Simulation summary

At the SevenNet-l3i5 (machine-learned potential) level, GaAlN2 (Cm, #8) (+1.5% uniaxial strain along [100]) shows a ΔE vs. the undeformed cell of 2.034 meV per atom and a stress along the uniaxial loading direction (positive for tension) of 3.894 GPa. At the r2SCAN+rVV10 level, TiNiAl (P63/mmc, #194) shows an average volume per atom of 14 Å3/atom. At the PBEsol+DMFT level, CrAl3Ga (R-3m) shows a largest local d moment surviving at long times in the paramagnet of 0.109 μ_B, a largest unscreened (instantaneous) d-shell local moment of 1.903 μ_B and a quasiparticle mass renormalisation of 1.207. At the SevenNet-0 (machine-learned potential) level, Mg3HgO4 (P-6m2, #187) shows a modulus of rigidity (Hill average) of 30.34 GPa, a Young's modulus (Voigt–Reuss–Hill average) of 83.73 GPa, a second-order elastic constant C11 of 157.8 GPa, a second-order elastic constant C12 of 127.2 GPa, a second-order elastic constant C13 of 83.73 GPa and a second-order elastic constant C33 of 150.4 GPa. At the DFT (PBEsol) level, Fe3Co4Ge2 (P-3m1, #164) shows a shear sound speed (polycrystalline) of 3.105 km s⁻¹ and a θD from the mean sound velocity of 462.8 K. At the hybrid DFT (HSE06) level, Ag2CaPbCl6 (R3, #146) shows a calculated Eg of 4.4 eV. According to rMS-RPBEl, Ag5AuCu2 (I4/mmm) has a density of states within about 0.2 eV of the Fermi energy of 0.278 states/eV per atom. At the AK13 level, Ag2ZnSnS4 (Pc) shows a reciprocal of the direction-averaged inverse hole effective mass of 0.756 m_0. According to DFT (r2SCAN), Zr3ScFe2Pd2 (I4mm, #107) has an average volume per atom of 17 Å3/atom. According to PET-MAD-S 1.6 (machine-learned potential), Li4Be4AsP3 (Imm2, #44) has a modulus of rigidity (Hill average) of 42.42 GPa, a Young's modulus (Voigt–Reuss–Hill average) of 103.2 GPa, a ν_VRH of 0.216, a longitudinal wave speed cL in a polycrystal of 7.291 km s⁻¹, a shear sound speed (polycrystalline) of 4.386 km s⁻¹ and a θD from the mean sound velocity of 591.7 K. According to r2SCAN+rVV10, ReCrB2 (Amm2, #38) has a ΔEf of -0.3 eV per atom. At the DFT (PBEsol) level, Sr2Se3 (I41md, #109) (remark: doubtful: the gap is so narrow that the bands may be inverted) shows a reciprocal of the direction-averaged inverse hole effective mass of 0.714 m_0. According to DFT (PBEsol), orthorhombic PtSi (Pnma) (+4.5% shear strain between [010] and [100]) has a calculated Eg of 0.0 eV. In experiments on unstrained PtSi (B31, Pnma), the band gap is 0 eV (a metal, no gap). At the DFT (PBEsol) level, GdScO2 (R-3m, #166) (at 12 GPa) shows an a-axis length of 3.466 Å, a lattice parameter c of 17.93 Å, a ρ_calc of 6.253 g/cm3, a mean nearest-neighbour distance of 2.027 Å, a shortest bond length from Gd to its first coordination sphere of 2.254 Å and a longest Gd bond length in the first coordination shell of 2.254 Å. According to DFT (PBEsol), ZrRuFeSn (F-43m, #216) has a density of states within about 0.2 eV of the Fermi energy of 0.176 states/eV per atom and an average band velocity magnitude at EF of 2.049 10⁵ m/s. According to DFT (r2SCAN), TiAg2Al (Fm-3m, #225) has a lowest Γ-point phonon frequency excluding acoustic modes (imaginary reported as negative) of 114.2 cm-1. At the DFT (r2SCAN) level, Nb2Co2NiAl (P2/m, #10) shows a density of states within about 0.4 eV of the Fermi energy of 0.807 states/eV per atom and a max. Γ phonon freq. (computed cell) of 416.9 cm-1. At the PBEsol+DMFT level, TiVGe (P4/nmm, #129) shows a largest local d moment surviving at long times in the paramagnet of 0.177 μ_B, a largest unscreened (instantaneous) d-shell local moment of 1.848 μ_B and a quasiparticle mass renormalisation of 1.239. At the DFT (r2SCAN) level, Ni3Si (I4/mmm) (on the lattice of Ni3Ge) shows a calculated Eg of 0.0 eV. As measured, unstrained Ni3Si (Pm-3m) has a band gap of 0 eV (metallic, no gap). At the DFT (LDA) level, Zr2Al (I4/mcm, #140) (on the lattice of Zr2Si) shows a density of states within about 0.2 eV of the Fermi energy of 0.963 states/eV per atom. According to optB88-vdW, Ag4InSn3Sb4 (Pm, #6) (remark: doubtful: it includes the strain energy of another functional's geometry) has a ΔEf of 0.1 eV per atom. At the DFT (LDA) level, B2 RhZn (remark: without LO-TO splitting) shows a highest-frequency Γ mode without LO–TO splitting of 241 cm-1. At the DFT (r2SCAN) level, Ta5Pd2 (I4/mmm) (+2.4% biaxial strain in the (001) plane) shows a strain along the (001) plane normal of -2.819 %. At the DFT (r2SCAN) level, LiF (Fm-3m) (-1.6% biaxial strain in the (110) plane) shows a calculated minimum direct band gap of 10.80 eV. Experimentally, unstrained LiF (rock salt, Fm-3m) has a band gap of 13.7 eV (mostly low-temperature values). At the PET-OMat-S (machine-learned potential) level, HfTiNi2W2 (Imm2, #44) shows a ΔEf of -0.1 eV per atom. At the BEEF-vdW level, PdTe5 (P2/m, #10) (+3.6% shear strain between [100] and [010]) shows a calculated Eg of 0.0 eV. At the SevenNet-l3i5 (machine-learned potential) level, Na2PbGeSe4 (Cm, #8) (+0.75% biaxial strain in the (010) plane) (remark: without LO-TO splitting) shows a highest-frequency Γ mode without LO–TO splitting of 255 cm-1. According to DFT (LDA), TlInSeBr6 (I-4, #82) (remark: doubtful: the cell and its end members may not have kept one structure) has a mixing enthalpy with respect to I4/m Tl2SeBr6 and I4/m In2SeBr6 of 0.063 meV per atom. At the DFT (PBEsol) level, Ti3Co4Zn (R-3m, #166) shows a shear sound speed (polycrystalline) of 3.091 km s⁻¹ and a θD from the mean sound velocity of 447.6 K. At the DFT (PBEsol) level, InGaS2 (P21/m, #11) shows an average volume per atom of 27 Å3/atom. At the r2SCAN+D3(BJ) level, ScAs3Te6 (R3m, #160) shows an electron effective mass m* of 0.14 m_0. At the r2SCAN+SOC level, Ti2NbV3N6 (R3) shows a ΔEf of -1.3 eV per atom.